Formula; Space group; Case; Method; Remark; Result; lab value
ZnBeSiTe₄; I4̄; (102) face; DFT (r2SCAN); -; surface energy 0.41 J/m²; -
IrBe₄Al; F4̄3m; -; hybrid DFT (HSE06); -; "complexity factor of the electrons in HSE06 3.7; electron mass in HSE06, in the lightest direction 0.20 mₑ; electron mass in HSE06, in the heaviest direction 0.20 mₑ; least vertical distance from the electrons' band to the next, near its edge, in HSE06 2.84 eV; assured complexity factor of the electrons in HSE06 3.7; assured density-of-states mass of the electrons in HSE06 0.49 mₑ"; -
Cs(OF₂)(PF₆); P2₁/c; element: O; the Bethe-Salpeter equation for an X-ray absorption spectrum (on r2SCAN's bands); -; cross-section at the first peak of the O K edge by the Bethe-Salpeter equation 10.66 Mb; -
Pr₂O₂S; I4/mmm; -; r2SCAN+rVV10; -; "density 6.02 g/cm³; energy above competing phases 115 meV/atom"; Pr2O2S (hexagonal, P-3m1): density = 6.16 g/cm³
AlTi(BO₃)₂; P2/c; -; r2SCAN+U, at 300 K with vibrations; -; volume at 300 K with vibrations by r2SCAN+U 8.80 Å³ per atom; -
Li7Si2; P-3m1; spin-orbit: if heavy; DFT (r2SCAN); -; "phonon-limited resistivity at 300 K along the best direction in r2SCAN, with any correction for spin-orbit coupling 19.61 μΩ cm; ratio of the highest to the lowest resistivity by direction in r2SCAN, with any correction for spin-orbit coupling 1.87; phonon-limited resistivity at 77 K by Ziman's formula 2.22 μΩ cm; rise of the phonon-limited resistivity with temperature at 300 K in r2SCAN, with any correction for spin-orbit coupling 0.416 % per K; Drude lifetime of the electrons at 300 K in r2SCAN, with any correction for spin-orbit coupling 14.8 fs; plasma energy in r2SCAN, with any correction for spin-orbit coupling 3.78 eV"; -
Bi4Te; P-3m1; -; DFT (PBEsol); -; "density 9.57 g/cm³; energy above competing phases 45 meV/atom; states at Fermi level 0.085 per eV per atom"; -
Ba₄NiO₅; P4/nmm; -; r2SCAN+U, with HSE06's ε∞; -; static dielectric constant 38.9; -
MgHf₄TiCo₅Sb₅Te; P3m1; -; DFT (r2SCAN); -; formation energy -0.63 eV per atom; -
Li4Zr3S8; R-3m; -; DFT (r2SCAN); -; "density 3.02 g/cm³; energy above competing phases 36 meV/atom; cohesive energy 4.84 eV/atom"; -
Li2Rh3As; P-3m1; -; DFT (r2SCAN); -; resistivity at 300 K 8.1 μΩ cm; -
Cs₂Na₃InO₄; P2₁/c; -; hybrid DFT (HSE06); -; calculated least direct gap 3.67 eV; -
phenakite-type Be₂GeO₄; -; temperature: 300; DFT (r2SCAN); -; "lattice thermal conductivity in its best direction at 300 K by the Boltzmann equation in r2SCAN 42.88 W/(m K); mean lattice thermal conductivity with one isotope of each element at 300 K by the Boltzmann equation in r2SCAN 34.45 W/(m K); share of the heat-carrying phonons' scattering that is by four-phonon collisions at 300 K by the Boltzmann equation in r2SCAN 3.0 %; free path beyond which half of the heat is carried at 300 K by the Boltzmann equation in r2SCAN 239.7 nm; lattice thermal conductivity along a at 300 K by the Boltzmann equation in r2SCAN 27.61 W/(m K); lattice thermal conductivity along b at 300 K by the Boltzmann equation in r2SCAN 27.61 W/(m K)"; -
BaZnGa; P6/mmm; -; DFT (r2SCAN); -; bulk modulus 37 GPa; -
inverse perovskite Ti₃InN; -; -; DFT (r2SCAN); -; calculated band gap 0.00 eV; -
Nb₃Si; I4̄; -; DFT (r2SCAN); -; "shear modulus 68 GPa; Young's modulus 181 GPa"; -
Ca₂OBr₂; P2₁/m; -; DFT (r2SCAN); or more; hole mass in the heaviest direction 50 mₑ; -
Ra₇BaPd₂Te₂; P3m1; element: Pd; r2SCAN, with a core hole; -; mean Pd 3d5/2 binding energy with a core hole 336.27 eV; -
CaTc₂Ge₂; I4/mmm; -; DFT (r2SCAN); -; calculated band gap 0.00 eV; -
HfGeS₃; Pnma; (102) face; DFT (r2SCAN); -; surface energy 0.09 J/m²; -
LaCu₂O₄; I4₁/a; -; r2SCAN+U; -; bulk modulus 156 GPa; -
Zn2BeSi3N6; Pna21; -; hybrid DFT (HSE06); -; calculated band gap 5.60 eV; -
RbPrZnS₃; Cmcm; -; r2SCAN+rVV10; -; "density 3.97 g/cm³; energy above competing phases 31 meV/atom"; -
rhombohedral LaGaO3; R-3c; -; DFT (r2SCAN); -; "lattice thermal conductivity along a at 300 K by the Boltzmann equation in r2SCAN 3.13 W/(m K); lattice thermal conductivity along b at 300 K by the Boltzmann equation in r2SCAN 3.13 W/(m K); lattice thermal conductivity along c at 300 K by the Boltzmann equation in r2SCAN 4.02 W/(m K); free path beyond which half of the heat is carried at 300 K by the Boltzmann equation in r2SCAN 2.8 nm; mean lattice thermal conductivity with one isotope of each element at 300 K by the Boltzmann equation in r2SCAN 3.43 W/(m K); share of the heat-carrying phonons' scattering that is by four-phonon collisions at 300 K by the Boltzmann equation in r2SCAN 17.7 %"; -